When neutral antisite Sn on the Ge sublattice in monoclinic ordered Ge0.25Sn0.75O2 [P2/m, monoclinic] (48-atom cell, from the pure elements) is calculated with PBEsol, the energy of formation is -0.27 eV.